{"compound": "orthorhombic Ni₃As₂O₈", "method": "r²SCAN+U (on a learned potential's structures, which DFT didn't relax again where its forces were small, with any size correction from that potential's own relaxations)", "diffusion barrier of interstitial copper along the most favourable path [eV]": 0.908}
{"compound": "BiSrO₃", "space_group": "R3, no. 146", "method": "r²SCAN (on a learned potential's structures, which DFT didn't relax again where its forces were small, with any size correction from that potential's own relaxations)", "remark": "here with no correction for the supercell's size", "diffusion barrier of interstitial copper along the most favourable path [eV]": 0.962}
{"compound": "post-perovskite MgGeO₃", "space_group": "Cmcm, no. 63", "method": "r²SCAN (on a learned potential's structures, which DFT didn't relax again where its forces were small, with any size correction from that potential's own relaxations)", "remark": "here with no correction for the supercell's size", "diffusion barrier of interstitial copper along the most favourable path [eV]": 0.233}
{"compound": "orthorhombic TiGd₂O₅", "method": "r²SCAN (on a learned potential's structures, which DFT didn't relax again where its forces were small, with any size correction from that potential's own relaxations)", "diffusion barrier of interstitial copper along the most favourable path [eV]": 0.209}